Compound & Case & Method & Remark & Average Si-O bond length to the surface [Å] & Mean Bader (QTAIM) charge of a molecule's largest adsorbed fragment [e] & Change in surface dipole moment per simulation cell from the uninhibited surface (positive when its positive end faces outward) [e Å] \\
\hline
a-HfO2 with an OH site density of 6.7 sites/nm² & full inhibitor layer of (dimethylamino)dimethyl(3,3,3-trifluoropropyl)silane (bound by SiMe2(C2H4CF3)(NMe2) + H* → SiC5H10F3* + C2H7N), 1.19 nm² cell, 1.7 molecules per nm² & r2SCAN+rVV10 & one patch of a glass that a learned potential made & 1.64 & 0.80 & -0.01 \\